hydrogen interstitial in low-density a-InGaZnO₄ with a density of 5.53 g cm⁻³, 168-atom sample no. 8; HSE06 (relaxed in HSE06) + transition-state theory with r2SCAN prefactors (remark: a learned potential made the glass; the activation energy is too high, to judge by measurements); log10 D (cm²/s) at 100 °C, E_F at the CBM, with trapping in charge state -1 -19.9; log10 D (cm²/s) at 200 °C, E_F at the CBM, with trapping in charge state -1 -15.9; log10 D (cm²/s) at 300 °C, E_F at the CBM, with trapping in charge state -1 -13.2; log10 D (cm²/s) at 400 °C, E_F at the CBM, with trapping in charge state -1 -11.4